Simulation summary

splitting of the Ge-Ge bond by HF under aqueous conditions in the Ge(GeH3)2F-GeH3 cluster representing germanium, direct mechanism with no adduct intermediate, 3 additional explicit waters, etchant concentration 1 mol/L by LC-ωPBE-D3(BJ)/SMD//B3LYP-D4 (remark: this method missed its lab check; the change with temperature is unreliable; ωB97M-V's barriers for Ge and SiGe are far above those from measured etch rates) -> log10 k (Eyring, per bond, k in s⁻¹, 80 °C, 1 M etchant) -12.1